Computed values

CaBiO₂Cl (space group P2₁/m, No. 11) | DFT (r2SCAN) | 6s orbital population per Bi atom (occupied states) 1.7 | band center ε_6s − E_VBM of occupied Bi states -7.98 eV | 6p orbital population per Bi atom (occupied states) 1.5 | band center ε_6p − E_VBM of occupied Bi states -2.88 eV | 2p orbital population per O atom (occupied states) 5.1 | band center ε_2p − E_VBM of occupied O states -1.81 eV
SrLa₂Co (space group R3m, No. 160) | DFT (r2SCAN) | 5d orbital population per La atom (occupied states) 2.3 | band center ε_5d − E_F of occupied La states -1.52 eV | 4f orbital population per La atom (occupied states) 0.2 | band center ε_4f − E_F of occupied La states -1.34 eV | 3d orbital population per Co atom (occupied states) 8.0 | band center ε_3d − E_F of occupied Co states -1.53 eV
YPt₂B₂C (space group I4/mmm, No. 139) | DFT (r2SCAN) | 4d orbital population per Y atom (occupied states) 1.8 | band center ε_4d − E_F of occupied Y states -3.77 eV | 5d orbital population per Pt atom (occupied states) 8.8 | band center ε_5d − E_F of occupied Pt states -4.65 eV | 2p orbital population per B atom (occupied states) 2.5 | band center ε_2p − E_F of occupied B states -5.88 eV
Ta₄GeC₂N (space group P-6m2, No. 187) | DFT (r2SCAN) | 2p orbital population per C atom (occupied states) 3.3 | band center ε_2p − E_F of occupied C states -5.61 eV | 2p orbital population per N atom (occupied states) 4.2 | band center ε_2p − E_F of occupied N states -5.51 eV
Ba₃YIn₂O₆ (space group P-3m1, No. 164) | DFT (r2SCAN) | 5p orbital population per Ba atom (occupied states) 5.9 | band center ε_5p − E_F of occupied Ba states -12.20 eV | 4d orbital population per Y atom (occupied states) 1.3 | band center ε_4d − E_F of occupied Y states -2.92 eV | 5s orbital population per In atom (occupied states) 1.0 | band center ε_5s − E_F of occupied In states -3.82 eV
BaZnGe (space group P-6m2) | DFT (r2SCAN) | 4p orbital population per Ge atom (occupied states) 4.2 | band center ε_4p − E_F of occupied Ge states -1.93 eV
omega-Zr (space group P6/mmm, No. 191) | DFT (r2SCAN) | 4d orbital population per Zr atom (occupied states) 3.1 | band center ε_4d − E_F of occupied Zr states -1.54 eV
ZnP (space group P-1, No. 2) | DFT (r2SCAN) | 3d orbital population per Zn atom (occupied states) 10 | band center ε_3d − E_F of occupied Zn states -7.83 eV | 3p orbital population per P atom (occupied states) 4.2 | band center ε_3p − E_F of occupied P states -4.03 eV
La₂ThS₅ (space group Pnma, No. 62) | DFT (r2SCAN) | 3p orbital population per S atom (occupied states) 4.6 | band center ε_3p − E_VBM of occupied S states -1.97 eV
C₁₆H₂₈N₁₀NiO₁₀ (space group P-1, No. 2) | r2SCAN+rVV10 | 2p orbital population per N atom (occupied states) 3.2 | band center ε_2p − E_VBM of occupied N states -5.12 eV | 1s orbital population per H atom (occupied states) 0.5 | band center ε_1s − E_VBM of occupied H states -6.94 eV
NbRu₂Zn (space group Fm-3m, No. 225) | DFT (r2SCAN) | 4d orbital population per Nb atom (occupied states) 4.1 | band center ε_4d − E_F of occupied Nb states -2.76 eV | 4d orbital population per Ru atom (occupied states) 7.5 | band center ε_4d − E_F of occupied Ru states -2.16 eV | 3d orbital population per Zn atom (occupied states) 9.9 | band center ε_3d − E_F of occupied Zn states -6.74 eV
LaAg₁₀Al₂ (space group Fmmm, No. 69) | DFT (r2SCAN) | 5d orbital population per La atom (occupied states) 2.2 | band center ε_5d − E_F of occupied La states -2.44 eV | 4f orbital population per La atom (occupied states) 0.2 | band center ε_4f − E_F of occupied La states -2.20 eV | 4d orbital population per Ag atom (occupied states) 9.8 | band center ε_4d − E_F of occupied Ag states -5.09 eV
ScMo₂Fe₉ (space group R-3m, No. 166) | DFT (r2SCAN) | 3d orbital population per Sc atom (occupied states) 1.9 | band center ε_3d − E_F of occupied Sc states -2.03 eV | 4d orbital population per Mo atom (occupied states) 5.3 | band center ε_4d − E_F of occupied Mo states -2.34 eV | 3d orbital population per Fe atom (occupied states) 6.8 | band center ε_3d − E_F of occupied Fe states -2.49 eV
Y₂Ru₅GeB₂ (space group P4/mbm, No. 127) | DFT (r2SCAN) | 4p orbital population per Ge atom (occupied states) 2.8 | band center ε_4p − E_F of occupied Ge states -3.59 eV | 2p orbital population per B atom (occupied states) 2.4 | band center ε_2p − E_F of occupied B states -3.59 eV
Ba₂IrAuC (space group P4/mmm, No. 123) | DFT (r2SCAN) | 2p orbital population per C atom (occupied states) 3.6 | band center ε_2p − E_F of occupied C states -3.03 eV
Ti3MoIr2 (space group P4/mmm) | DFT (r2SCAN) | 3d orbital population per Ti atom (occupied states) 2.8 | band center ε_3d − E_F of occupied Ti states -2.55 eV | 4d orbital population per Mo atom (occupied states) 5.5 | band center ε_4d − E_F of occupied Mo states -1.94 eV | 5d orbital population per Ir atom (occupied states) 8.0 | band center ε_5d − E_F of occupied Ir states -3.83 eV
PaHICl (space group R3m) | r2SCAN+rVV10 | 6d orbital population per Pa atom (occupied states) 2.2 | band center ε_6d − E_F of occupied Pa states -5.23 eV | 5f orbital population per Pa atom (occupied states) 2.0 | band center ε_5f − E_F of occupied Pa states -1.00 eV | 1s orbital population per H atom (occupied states) 1.0 | band center ε_1s − E_F of occupied H states -5.42 eV
LaAg₂GaGe (space group P4/nmm, No. 129) | DFT (r2SCAN) | 4s orbital population per Ga atom (occupied states) 1.3 | band center ε_4s − E_F of occupied Ga states -6.32 eV | 4p orbital population per Ga atom (occupied states) 2.3 | band center ε_4p − E_F of occupied Ga states -2.74 eV | 4s orbital population per Ge atom (occupied states) 1.5 | band center ε_4s − E_F of occupied Ge states -8.62 eV
Cd2ScNbO6 (space group P21/c) | DFT (r2SCAN) | 4d orbital population per Cd atom (occupied states) 10 | band center ε_4d − E_VBM of occupied Cd states -6.33 eV | 3d orbital population per Sc atom (occupied states) 1.2 | band center ε_3d − E_VBM of occupied Sc states -2.58 eV | 4d orbital population per Nb atom (occupied states) 2.5 | band center ε_4d − E_VBM of occupied Nb states -3.52 eV
Sc₂Pt₃ (space group Fdd2, No. 43) | DFT (r2SCAN) | 3d orbital population per Sc atom (occupied states) 1.8 | band center ε_3d − E_F of occupied Sc states -2.93 eV | 5d orbital population per Pt atom (occupied states) 9.0 | band center ε_5d − E_F of occupied Pt states -3.55 eV
C₇H₁₄Cl₂N₆OS₂ (space group P-1, No. 2) | r2SCAN+rVV10 | 2p orbital population per C atom (occupied states) 2.5 | band center ε_2p − E_VBM of occupied C states -5.51 eV | 1s orbital population per H atom (occupied states) 0.6 | band center ε_1s − E_VBM of occupied H states -6.94 eV | 2p orbital population per O atom (occupied states) 4.8 | band center ε_2p − E_VBM of occupied O states -3.98 eV
Mo2AsP (space group Imm2) | DFT (r2SCAN) | 4d orbital population per Mo atom (occupied states) 5.5 | band center ε_4d − E_F of occupied Mo states -3.24 eV | 4s orbital population per As atom (occupied states) 1.5 | band center ε_4s − E_F of occupied As states -12.44 eV | 4p orbital population per As atom (occupied states) 3.4 | band center ε_4p − E_F of occupied As states -4.73 eV
Y₃Zr₃IrTe₂ (space group P-62m, No. 189) | DFT (r2SCAN) | 4d orbital population per Y atom (occupied states) 2.3 | band center ε_4d − E_F of occupied Y states -1.94 eV | 4d orbital population per Zr atom (occupied states) 3.1 | band center ε_4d − E_F of occupied Zr states -1.69 eV | 5d orbital population per Ir atom (occupied states) 7.8 | band center ε_5d − E_F of occupied Ir states -3.28 eV
YPt₅Ge (space group P4/mmm, No. 123) | DFT (r2SCAN) | 4d orbital population per Y atom (occupied states) 2.2 | band center ε_4d − E_F of occupied Y states -3.28 eV | 5d orbital population per Pt atom (occupied states) 9.0 | band center ε_5d − E_F of occupied Pt states -3.10 eV | 4s orbital population per Ge atom (occupied states) 1.4 | band center ε_4s − E_F of occupied Ge states -9.92 eV
Y4PtZn3 (space group P4/mmm) | DFT (r2SCAN) | 4d orbital population per Y atom (occupied states) 2.4 | band center ε_4d − E_F of occupied Y states -2.03 eV | 5d orbital population per Pt atom (occupied states) 9.0 | band center ε_5d − E_F of occupied Pt states -3.47 eV | 3d orbital population per Zn atom (occupied states) 9.9 | band center ε_3d − E_F of occupied Zn states -7.23 eV
Sc₃Bi₂As (space group Fddd, No. 70) | r2SCAN+rVV10 | 4s orbital population per As atom (occupied states) 1.6 | band center ε_4s − E_F of occupied As states -11.05 eV | 4p orbital population per As atom (occupied states) 4.1 | band center ε_4p − E_F of occupied As states -3.04 eV
Na2ZnSiO4 (space group Pna21) | DFT (r2SCAN) | 3d orbital population per Zn atom (occupied states) 9.9 | band center ε_3d − E_VBM of occupied Zn states -3.88 eV | 3p orbital population per Si atom (occupied states) 0.9 | band center ε_3p − E_VBM of occupied Si states -3.70 eV | 2p orbital population per O atom (occupied states) 5.3 | band center ε_2p − E_VBM of occupied O states -2.23 eV
CsK(OH)I (space group P21/m) | r2SCAN+rVV10 | 5p orbital population per Cs atom (occupied states) 6.0 | band center ε_5p − E_VBM of occupied Cs states -7.26 eV | 3p orbital population per K atom (occupied states) 6.0 | band center ε_3p − E_VBM of occupied K states -11.94 eV | 2p orbital population per O atom (occupied states) 5.2 | band center ε_2p − E_VBM of occupied O states -1.19 eV
CrNi₂Pt₈ (space group C2/m, No. 12) | DFT (r2SCAN) | 3d orbital population per Cr atom (occupied states) 4.9 | band center ε_3d − E_F of occupied Cr states -2.19 eV | 3d orbital population per Ni atom (occupied states) 8.7 | band center ε_3d − E_F of occupied Ni states -2.19 eV | 5d orbital population per Pt atom (occupied states) 9.0 | band center ε_5d − E_F of occupied Pt states -3.59 eV
La₃Zn₂In₃ (space group Cmcm, No. 63) | DFT (r2SCAN) | 5s orbital population per In atom (occupied states) 1.2 | band center ε_5s − E_F of occupied In states -5.64 eV | 5p orbital population per In atom (occupied states) 2.5 | band center ε_5p − E_F of occupied In states -1.83 eV
BaSr₂Te₃ (space group Immm, No. 71) | r2SCAN+rVV10 | 5p orbital population per Ba atom (occupied states) 6.0 | band center ε_5p − E_VBM of occupied Ba states -12.55 eV | 5s orbital population per Te atom (occupied states) 1.8 | band center ε_5s − E_VBM of occupied Te states -9.56 eV | 5p orbital population per Te atom (occupied states) 5.4 | band center ε_5p − E_VBM of occupied Te states -1.18 eV
Sc3Ni8Al (space group R3m) | DFT (r2SCAN) | 3d orbital population per Sc atom (occupied states) 2.0 | band center ε_3d − E_F of occupied Sc states -2.46 eV | 3d orbital population per Ni atom (occupied states) 8.9 | band center ε_3d − E_F of occupied Ni states -2.11 eV | 3p orbital population per Al atom (occupied states) 2.5 | band center ε_3p − E_F of occupied Al states -3.81 eV